DFT results

With r2SCAN+U+rVV10, we obtain for RbCo2CrCl8 (space group R-3) a Curie temperature (Tc) of 45 K, a magnetic transition temperature (MFA) of 79 K, a Θ$_{CW}$ of -72 K, a spin-wave bandwidth of 20 meV, a magnon stiffness constant D of 75 meV Å² and an A$_{ex}$ of 0.31 pJ/m. Calculations on Sr$_{2}$La$_{3}$Co$_{4}$FeO$_{15}$ (space group R3m, no. 160) with r2SCAN+U yield an unscreened plasma frequency of 2.15 eV, a Fermi-surface rms average of v$_{F}$ of 4.75 ×10⁵ m/s, a resistivity–mean free path product (ρλ) of 55.3 ×10⁻¹⁶ Ω m², a minimum unscreened plasma frequency of 2.06 eV, a largest principal plasma frequency of 2.19 eV and a resistivity–mean free path product along the best axis of 54.3 ×10⁻¹⁶ Ω m². Calculations on Rb2PO3F (space group Pnma) with DFT (r2SCAN) yield an electron effective mass along the a axis of 0.45 mₑ, an electron effective mass along b of 0.51 mₑ and a conduction-band effective mass along c of 0.52 mₑ. Calculations on Hf(HPO$_{3}$)$_{2}$ (space group P$\bar{3}$m1, no. 164) with r2SCAN+rVV10 yield a volume of 12.2 A^3/atom. With DFT (r2SCAN), we obtain for Ba$_{6}$Rh$_{5}$O$_{15}$ (space group R32, no. 155) an elastic shear modulus of 44.9 GPa, a Young's modulus (Y) of 116 GPa, a Poisson coefficient of 0.29, a density of 6.70 g/cm3, a K of 90.6 GPa and a universal elastic anisotropy (A$_{U}$) of 0.34. With DFT (r2SCAN), we obtain for YbSiF7 (space group P21) a volume of 12.1 A^3/atom. With r2SCAN+rVV10, we obtain for KMnPaSe$_{4}$ (space group P2$_{1}$/m, no. 11) a computed direct gap E$_{g}$^dir of 0.63 eV and a computed band gap with SOC of 0.44 eV. Calculations on Mg$_{3}$Rh$_{4}$Si (space group R$\bar{3}$m, no. 166) with DFT (r2SCAN) yield an imaginary part of the interband dielectric function at 3 eV of 10 and an imaginary part of the interband dielectric function at 5 eV of 6.7. Calculations on CsNbO(SO$_{4}$)$_{2}$ (space group Pnma, no. 62) with r2SCAN shifted to the HSE06 gap yield a refractive index in the long-wavelength limit of 1.69, an electronic contribution to the dielectric constant of 2.84, a refractive index at 589 nm of 1.71, an optical anisotropy Δn in the long-wavelength limit of 0.040, a birefringence Δn at 589 nm of 0.039 and an Abbe number of 40. Calculations on Sr$_{3}$Fe$_{2}$ZrO$_{9}$ (space group P$\bar{3}$m1, no. 164) with hybrid DFT (HSE06) yield a computed E$_{g}$ of 0.00 eV. Calculations on CaAgZn$_{2}$ (space group Cmcm, no. 63) with DFT (r2SCAN) yield a CIE L* of 88, a CIELAB red-green coordinate a* of -2, a yellowness (b*) of 5 and a C*$_{ab}$ of 5. Calculations on SrAu(SeO3)2 (space group C2/c) with DFT (r2SCAN) yield a ΔE$_{f}$ of -1.24 eV atom⁻¹.